Compound & Functional & Remark & Hopping rate per path in the second easiest direction at 25 °C [s⁻¹] & Hopping rate per path in the second easiest direction at 100 °C [s⁻¹] & Hopping rate per path in the second easiest direction at 250 °C [s⁻¹] & Hopping rate per path in the second easiest direction at 400 °C [s⁻¹] \\
\hline
single Si adatom on clean GaN(101̄0) & transition-state theory on PBEsol with r2SCAN+rVV10's prefactor & the same calculation in r2SCAN+rVV10 missed its lab check on barriers; the adatom is metastable, as it's lower once it enters or rearranges the surface & 6.1e-20 & 1.4e-13 & 2.7e-06 & 0.029 \\
lone Ru adatom on 3% biaxially compressed Cu(110) & transition-state theory on r2SCAN+rVV10 & not checked against measurements; the adatom is metastable, as it's lower once it enters or rearranges the surface & 1.8e-19 & 3.8e-13 & 6.1e-06 & 0.061 \\